Ru3RhGe4 (R3) by r2SCAN meta-GGA -> formation energy from the elements -0.30 eV per atom
orthorhombic LiMg2HgIn2 (Pmma) by r2SCAN meta-GGA -> volume per atom 21.0 A^3/atom
orthorhombic Sb2O2(CO3) (C222_1) by r2SCAN+rVV10 -> formation energy from the elements -1.34 eV per atom
hexagonal ZrTcSi (P-62m) by r2SCAN meta-GGA -> density 7.51 g/cm³, energy above the convex hull of competing phases -223 meV/atom, energy of cohesion 6.49 eV per atom, DOS at the Fermi level 0.30 per eV per atom
triclinic Pb3P4O13 (P-1) by the Bethe-Salpeter equation (on r2SCAN's bands) -> total oscillator strength of the lowest bright exciton 0.58 per nm³, E(S1) − E(T1) 372.4 meV, oscillator strength f of the lowest-energy bright exciton, maximized over light polarization 1.7 per nm³, BSE binding energy of the lowest singlet exciton 0.672 eV, E(first bright exciton) − E(S1) 62 meV, splitting between the lowest singlet and the first non-dark singlet 62 meV
Sc2O3 (R-3c) by GW (G0W0 from r2SCAN) -> calculated E_gap 6.83 eV [lab value: Sc2O3 (Ia-3): band gap 6.0 eV (approximate)]
cubic rubidium calcium bromide (Pm-3m) by r2SCAN+rVV10 -> min. optical phonon freq. (Γ point) 17 cm⁻¹, max. Gamma-point phonon frequency (incl. LO/TO splitting) 266 cm⁻¹, mean polar phonon frequency 17 cm⁻¹
orthorhombic Mg2Cu (Pnma) by r2SCAN+rVV10, for the best-conducting or the mean polarisation -> energy of the first plasmon for the polarisation of highest conductivity or averaged over polarisations 11.83 eV
cubic Ac2MgTl (Fm-3m) by isotropic Eliashberg theory in PBEsol -> Tc (isotropic Migdal–Eliashberg) 0.4 K
rhombohedral KTi3Bi3Te (R-3m) by r2SCAN meta-GGA -> current spin polarisation (positive for majority spin) 0.0 %, min. plasma freq. over all directions 0.30 eV, largest principal plasma frequency 2.96 eV, resistivity–mean free path product 35.0 10⁻¹⁶ Ω m², ρλ figure of merit along the optimum axis 23.6 10⁻¹⁶ Ω m², root-mean-square Fermi speed ⟨v_F²⟩^(1/2) 3.81 10⁵ m/s
trigonal Ti2In5C (P-3m1) by r2SCAN meta-GGA -> net magnetic moment μ 0.00 μB per atom
rhombohedral Sc4TaN5 (R-3m) by r2SCAN meta-GGA -> net magnetic moment μ 0.00 μB per atom
tetragonal NaBa2CuO4 (I4/mmm) by HSE06 hybrid DFT -> calculated E_gap 2.29 eV
Na2SbAsSe4 (P-1) by r2SCAN+rVV10 -> net magnetic moment μ 0.00 μB per atom
monoclinic V2WO8 (Cm) by HSE06 hybrid DFT -> calculated E_gap 2.68 eV
hexagonal lead fluorobromide (P-6m2) by r2SCAN, static, by perturbation theory -> powder average of the second-order non-linear coefficient d at zero frequency 9.02 pm/V, largest zero-frequency second-harmonic coefficient d for co-polarized fields 13.08 pm/V
rhombohedral Mg2Ag2In (R3m) by DFT (PBEsol) -> shear modulus μ 19 GPa, E-modulus 52 GPa
antifluorite rubidium sulfide (Fm-3m) by r2SCAN meta-GGA -> net magnetic moment μ 0.00 μB per atom
orthorhombic ScZrTe4I (Pmm2) by r2SCAN+rVV10 -> photon-energy span of the hyperbolic band 0.00 eV, CIELAB chroma 7, CIELAB lightness 64, a* 3, CIE b* -6, solar absorptance αs (flat surface) 64 %
monoclinic Li3Cu2SbO6 (C2/c), compare: mixture by DFT (PBEsol) -> V_PBEsol 9.66 A^3/atom, formation energy calculated with the PBEsol functional -1.432 eV per atom, largest magnetic moment on any atom in GGA-PBEsol 0.31 Bohr magnetons
tetragonal rubidium tetrabromopalladate (P4/mmm) by r2SCAN meta-GGA -> electronic dielectric constant 2.94
rhombohedral ordered Li2Ge0.5Si0.5 (R3m) by anisotropic Eliashberg theory in PBEsol -> critical temperature within the anisotropic Migdal–Eliashberg formalism 0.0 K
tetragonal CaNi2Si2 (I4/mmm) by r2SCAN, from the optical spectrum -> plasma frequency of the Drude term 5.86 eV
CsGa7 (R-3m) by r2SCAN+rVV10, from the Fermi surface -> ⟨ħω_p⟩ 2.52 eV